crystal, space group, theory, result
Ag2CdI4, I-4, hybrid DFT (HSE06), calculated E_g 2.86 eV
MgBeO2, No. 33, hybrid DFT (HSE06), cell volume per atom 9.0 Å³/atom
LuMg2TaO6, No. 8, hybrid DFT (HSE06), calculated E_g 5.33 eV
Ca2Bi, No. 189, r2SCAN+rVV10, largest local moment 0.20 μ_B; saturation magnetization 0.12 T; absolute DOS spin polarization at E_F 98 %; energy by which FM order is favored over the best competing order 84.6 meV per magnetic atom
Ba2TiReO6, No. 166, r2SCAN+U, energy by which FM order is favored over the best competing order -382 meV per magnetic atom
LiCoVF6, P42nm, a study of an altermagnet's splitting in HSE06 (with r2SCAN+U's k-mesh correction), mean AM spin splitting at the HSE06 level 0.024 eV
WBe2, No. 227, DFT-PBE, cell volume per atom 10.5 Å³/atom
Sc6Sn2As, No. 189, DFT (r2SCAN), cell volume per atom 22.4 Å³/atom